Simulation summary

With r²SCAN+rVV10, we obtain for the reaction Ta-O-H* + TiCl4 → Ta-O-TiCl3* + HCl (next cycle's ligand exchange; following O-H* + TaCl5 → O-TaCl4* + HCl and then O-TaCl4* + H2O → O-TaCl3(OH)* + HCl and then O-TaCl3(OH)* + H2O → O-TaCl2(OH)2* + HCl and then O-TaCl2(OH)2* + H2O → O-TaCl(OH)3* + HCl and then O-TaCl(OH)3* + H2O → O-Ta(OH)4* + HCl; the grafted Ta is bonded to one O and one OH of the surface) on α-cristobalite SiO2(101) with a single-silanol density of 4.9 nm⁻² (calculated in a cell of 1.63 square nanometers) a TS bond length of the new H-Cl bond of 1.43 Å, a TS bond length of the new Ti-O bond of 1.94 Å, a TS bond length of the scissile O-H bond of 1.40 Å, a TS bond length of the scissile Ti-Cl bond of 3.20 Å and a lower bound on the imaginary frequency of the transition state of 322 1/cm.